the reaction Co(Me-amd)* → Co* + Me-amd* on Co(0001) (Me-amd: N,N'-dimethylacetamidinate) was studied in optB88-vdW//rev-vdW-DF2 (remark: this method puts whole depositions too far uphill), where its reaction energy relative to isolated adsorbed species, without coadsorbate interactions equals 0.03 eV.

gaseous Hf(NMe2)3(OAc) (name: (acetato)tris(dimethylamido)hafnium) was studied in ωB97X-D3(BJ), where its zero-point vibrational energy (ZPVE) equals 8.101 eV.